Simulation summary

[r²SCAN] Fe6NiPtN2 [P4/mmm], 67% unlike-species pairs, P4/mmm ordering: volume = 11.1 Å³/atom
[GGA-PBEsol] Pt4GeTe5 [R-3m], (11-20) biaxial strain, ε = -2.4%: computed energy gap = 0.00 eV
[HSE] BaIn2 [Imma]: volume = 32.6 Å³/atom
[MACE-MPA-0 (machine-learned potential)] Na3SbO4 [P-43n]: frequency of the lowest Γ-point optical mode (negative values denote imaginary frequencies) = 48.30 cm^-1
[GGA-PBEsol] Pb2YNbO6 [C2/m]: optical absorption threshold at 10 per micron = 3.135 eV, reflectance at 589 nm = 24.11 %, index of refraction at 589 nm = 2.930, optical extinction coefficient at a wavelength of 589 nm = 0.012, index of refraction at 193 nm = 2.004, optical extinction coefficient at a wavelength of 193 nm = 1.786
[MACE-MPA-0+D3(BJ) (machine-learned potential)] LiLa2AuO2Se2 [P-4m2]: Hill shear modulus = 25.78 GPa, Young's modulus (Voigt–Reuss–Hill average) = 68.97 GPa, elastic tensor component C11 = 145.2 GPa, elastic tensor component C12 = 50.84 GPa, elastic tensor component C13 = 50.87 GPa, elastic tensor component C33 = 75.23 GPa
[DFT-LDA] ordered GeSe0.75Te0.25, ultrathin sheet: orientationally averaged effective hole mass (harmonic average) = 0.115 m_e
[PET-OMat-S (machine-learned potential)] V3GaC [Pm-3m]: volume = 12.6 Å³/atom